According to DD-r2SCAN, Zn substituting for Al in rhombohedral lanthanum aluminate (space group R-3c) (ground-state structure at each charge state q) (remark: rough, as the host's stress is far from linear; not checked against measurements) has a rate of change with pressure of ET − EV for the (0/-1) level of 3 meV/GPa and a pressure dependence of the (0/-1) level depth below EC, d(EC − ET)/dP of -11 meV/GPa.